Simulation summary

crystal, symmetry, system, functional, interatomic distance between Zr and the 4th nearest of the silicon atoms neighboring it or its starting position [Å], k_stretch(Zr–Si) for the 4th closest Si to Zr among those adjacent to it or to its initial site [eV/Å²]
4H-SiC, P63mc, "Zr on C's site, 4H polytype, quasi-cubic (k) C site, charge +1, 1 unpaired electron, Zr relaxed off the site", DFT-r2SCAN, 2.66, 6.4